First-principles data

Ge3SeTe2 [No. 139]
functional: r2SCAN
median of the energy distribution of optical transitions: 1.294 eV

CaPb4Se5 [I4/m], on the lattice of CaPb4S5
functional: PBEsol
median of the energy distribution of optical transitions: 2.696 eV

BPH5Br [No. 36]
functional: rev-vdW-DF2
median of the energy distribution of optical transitions: 8.210 eV

Ga4P3As [I-42m]
functional: r2SCAN
median of the energy distribution of optical transitions: 4.721 eV

NiAs-type barium monoxide, (11-20) in-plane biaxial strain of -1.6%
functional: TASK
median of the energy distribution of optical transitions: 9.764 eV

ZnSnSi2O6 [No. 146]
functional: r2SCAN+rVV10
median of the energy distribution of optical transitions: 8.778 eV

Bi2S3 (bismuth trisulfide) [No. 11], at the lattice parameters of Bi2Se3
functional: PBEsol
median of the energy distribution of optical transitions: 3.172 eV

Zr2TiS5Se [No. 8]
functional: r2SCAN+D3(BJ)
median of the energy distribution of optical transitions: 3.232 eV

Mg4ZnHgAs4 [P3m1], -1.5% uniaxial strain along [0001]
functional: r2SCAN
median of the energy distribution of optical transitions: 3.565 eV
strain energy: 1.474 meV atom⁻¹
uniaxial stress (tension positive): -1.454 GPa

thortveitite-type Sc2Ge2O7 [C2/m], at 12 GPa
functional: BEEF-vdW
median of the energy distribution of optical transitions: 8.738 eV

AlLaPAs [No. 8]
functional: PBEsol
median of the energy distribution of optical transitions: 2.798 eV

HgBrI [No. 36], pressure: 1 GPa
functional: rev-vdW-DF2
median of the energy distribution of optical transitions: 4.786 eV

SrTlF3 [No. 221]
functional: HSE06+BSE
median of the energy distribution of optical transitions: 6.704 eV

Cd2PbRb2Se4 [No. 12], pressure: 2 GPa
functional: r2SCAN
median of the energy distribution of optical transitions: 4.907 eV

TlRbK2Cl4 [P2/m]
functional: r2SCAN
median of the energy distribution of optical transitions: 9.315 eV

SnZnSSe [No. 186]
functional: rev-vdW-DF2
median of the energy distribution of optical transitions: 3.913 eV

PbTiAs2O8 [C2/m]
functional: SCAN
median of the energy distribution of optical transitions: 7.064 eV

LuInCu2Te4 [P2/m]
functional: r2SCAN
median of the energy distribution of optical transitions: 3.182 eV

Ba2Cs2PAs [No. 99]
functional: PBEsol
median of the energy distribution of optical transitions: 3.209 eV
hole effective mass (harmonic mean over directions): 0.966 m_0

Pb2ZrCaO6 [No. 216]
functional: HSE06+BSE
median of the energy distribution of optical transitions: 6.317 eV

LiNbO3-type zinc metagermanate
functional: PBEsol
median of the energy distribution of optical transitions: 8.947 eV

Zr4Sr4O11 [No. 38]
functional: r2SCAN
median of the energy distribution of optical transitions: 6.278 eV

Al2MgCaO5 [No. 8]
functional: PBEsol
median of the energy distribution of optical transitions: 10.33 eV

ordered Sn0.75Ge0.25O2 [No. 71], (001) in-plane biaxial strain of -1.6%
functional: r2SCAN
median of the energy distribution of optical transitions: 10.34 eV
strain energy: 12.17 meV atom⁻¹
average of the two in-plane principal stresses (tension taken as positive): -10.46 GPa